First-principles data

compound	space group	theory	remark	energy of mixing from Hf2ZrTi2N5 and Hf2ZrW2N5 in the Imm2 structure [meV/atom]
Hf2ZrTiWN5	Imm2	r2SCAN	doubtful: the cell and its end members may not have kept one structure	15.53